Computed values

tetragonal Ca2ZnN2(110) grown on scheelite CaWO4(101) was studied in r²SCAN+rVV10 with HSE06 band edges, where its valence-band offset (Ca2ZnN2 minus CaWO4) equals 4.00 eV and its conduction-band offset (Ca2ZnN2 minus CaWO4) equals 0.0202 eV.
orthorhombic Ba5Sb4(100) with a sodalite-type Ca4Al6O13(100) overlayer was studied in r²SCAN+rVV10, where its work of separation equals 0.980 J/m2, its minimum atom–atom distance between film and substrate equals 2.51 Å and its dipole potential step across the interface equals -1.10 eV.
Within r²SCAN+rVV10, monoclinic Te2O5(100) with a trigonal BaMg2As2(0001) overlayer is found to have a work of separation of 2.36 J/m2, a minimum atom–atom distance between film and substrate of 1.83 Å and a dipole potential step across the interface of -2.57 eV.
Cu alloyed with Ag (T = 400 K) was studied in DFT-r2SCAN, where its GB segregation free energy equals -0.391 eV, its segregation energy at the most favourable site equals -0.613 eV and its volume change per solute atom equals 6.21 Å3.
cubic AlP(110) with a hexagonal AlB2(0001) overlayer was studied in r²SCAN+rVV10 (remark: this method failed a lab check: work of separation), where its work of separation equals 1.29 J/m2.
tetragonal KrF2(112) with a hexagonal C(0001) overlayer was studied in r²SCAN+rVV10, where its minimum atom–atom distance between film and substrate equals 2.92 Å and its dipole potential step across the interface equals -1.83 eV.
cubic Fe(111) on top of rhombohedral MgAl2Se4(0001) was studied in r²SCAN+rVV10 with HSE06 band edges (remark: this method failed a lab check: a barrier's change between two metals on one substrate), where its ΦBn equals 0.165 eV and its ΦBp equals 1.79 eV.
Within HSE06 with r²SCAN's spin-orbit shift, a vertical MoSTe/GaGeTe heterostructure of monolayers is found to have a computed band gap of GaGeTe of 1.58 eV and a computed band gap of MoSTe of 1.49 eV.
Within r²SCAN+rVV10, olivine-type Ca2GeO4(010) with an orthorhombic Ca2SiO4(010) overlayer, lattice match 2 is found to have a work of separation of 2.61 J/m2, a minimum atom–atom distance between film and substrate of 2.31 Å and a dipole potential step across the interface of -0.179 eV.
Within r²SCAN+rVV10 with HSE06 band edges, hexagonal Sc2O2S(0001) grown on cubic BaSnO3(100) is found to have a valence-band offset (Sc2O2S minus BaSnO3) of 1.32 eV and a conduction-band offset (Sc2O2S minus BaSnO3) of 1.98 eV.
Within r²SCAN+rVV10, cubic Si(110) with a tetragonal CuGaS2(110) overlayer is found to have a work of separation of 2.15 J/m2, a minimum atom–atom distance between film and substrate of 2.23 Å and a dipole potential step across the interface of -0.189 eV.
Within r²SCAN+rVV10, orthorhombic Si2CN4(100) with a hexagonal Mg(0001) overlayer is found to have a minimum atom–atom distance between film and substrate of 2.00 Å and a dipole potential step across the interface of -1.04 eV.
Within r²SCAN+rVV10, half-Heusler ThNiSn(110) with an orthorhombic Ag2BaSnS4(001) overlayer is found to have a work of separation of 1.88 J/m2, a minimum atom–atom distance between film and substrate of 2.29 Å and a dipole potential step across the interface of 1.20 eV.
tetragonal ZrO2(100) grown on α-ZnAl2S4(110), lattice match 2 was studied in r²SCAN+rVV10 with HSE06 band edges, where its valence-band offset (ZrO2 minus ZnAl2S4) equals -1.02 eV and its conduction-band offset (ZrO2 minus ZnAl2S4) equals 1.26 eV.
Within HSE06 + spin-orbit coupling, AlAs/Si0.03125Ge0.875Sn0.09375 on Ge(110) (remark: a layer has next to no gap) is found to have a computed band gap of AlAs of 1.97 eV.
Within DFT-r2SCAN, the (104) surface of Ti2GaGe3 [Amm2] is found to have a surface formation energy of 1.4 J/m2.
cubic Si(100) with a monoclinic SrNb2O6(010) overlayer, lattice match 2 was studied in r²SCAN+rVV10, where its minimum atom–atom distance between film and substrate equals 1.66 Å.
Within r²SCAN+rVV10, ε-Cu15Si4(110) with a bcc Nb(110) overlayer is found to have a work of separation of 3.84 J/m2, a minimum atom–atom distance between film and substrate of 2.53 Å and a ΔΦ (Nb relative to Cu15Si4) of 0.00542 eV.
fcc Cu(111) on top of rock-salt TmN(100), lattice match 2 was studied in r²SCAN+rVV10 with HSE06 band edges (remark: this method failed a lab check: a barrier's change between two metals on one substrate; 4f levels left out), where its ΦBn equals -0.132 eV and its ΦBp equals 1.07 eV.
rock-salt PaAs(100) with a fcc Cu(100) overlayer was studied in r²SCAN+rVV10, where its work of separation equals 2.38 J/m2, its minimum atom–atom distance between film and substrate equals 2.53 Å and its ΔΦ (Cu relative to PaAs) equals 1.34 eV.
orthorhombic La2TiO5(010) with a cubic TmMg(100) overlayer was studied in r²SCAN+rVV10, where its minimum atom–atom distance between film and substrate equals 2.11 Å and its dipole potential step across the interface equals 1.67 eV.
Within DFT-r2SCAN, amorphous HfO2 with an IrSr overlayer (remark: a learned potential made the glass) is found to have a vacuum work function of the separated metal slab of 2.58 eV and an unrelaxed work of separation of 2.56 J/m2.
Within r²SCAN+rVV10 with HSE06 band edges, cubic RbI(110) grown on TiO2(110) [P4_2/mnm] is found to have a valence-band offset (RbI minus TiO2) of 1.75 eV and a conduction-band offset (RbI minus TiO2) of 2.98 eV.
rhombohedral SmSI(0001) grown on cubic GaAs(111)A, lattice match 3 was studied in r²SCAN+rVV10 with HSE06 band edges (remark: 4f levels left out), where its valence-band offset (SmSI minus GaAs) equals -2.32 eV and its conduction-band offset (SmSI minus GaAs) equals -0.453 eV.
Within r²SCAN+rVV10, cubic ZnS(110) with a hexagonal Ru(10-11) overlayer is found to have a minimum atom–atom distance between film and substrate of 2.25 Å and a dipole potential step across the interface of 0.744 eV.
amorphous P0.7In0.3O2.2 on a GaN substrate was studied in dielectric-dependent PBE0 (remark: a learned potential made the glass), where its computed insulator band gap equals 7.38 eV.
α-Al(100) on top of monoclinic Bi2In4S9(100) was studied in r²SCAN+rVV10 with HSE06 band edges (remark: this method failed a lab check: a barrier's change between two metals on one substrate), where its ΦBn equals -0.150 eV and its ΦBp equals 2.45 eV.
a vertical HfSeS/MoSeS heterostructure of monolayers was studied in HSE06 with r²SCAN's spin-orbit shift, where its computed band gap of MoSeS equals 1.94 eV and its computed band gap of HfSeS equals 1.41 eV.
cubic Rb2Te(111) with a spinel Mg2GeO4(111) overlayer was studied in r²SCAN+rVV10, where its work of separation equals 0.937 J/m2, its minimum atom–atom distance between film and substrate equals 2.64 Å and its dipole potential step across the interface equals 2.16 eV.
cubic CaO(100) with a cubic TiN(100) overlayer was studied in r²SCAN+rVV10 (remark: this method failed a lab check: work of separation), where its work of separation equals 0.632 J/m2.
orthorhombic MoO3(100) grown on Ruddlesden-Popper Ba2ZrS4(110) was studied in r²SCAN+rVV10 with HSE06 band edges, where its valence-band offset (MoO3 minus Ba2ZrS4) equals -2.67 eV and its conduction-band offset (MoO3 minus Ba2ZrS4) equals -0.826 eV.
Within r²SCAN+rVV10 with HSE06 band edges, hexagonal InGaO3(0001) grown on cubic MgAl2O4(111) is found to have a valence-band offset (InGaO3 minus MgAl2O4) of -1.68 eV and a conduction-band offset (InGaO3 minus MgAl2O4) of -5.66 eV.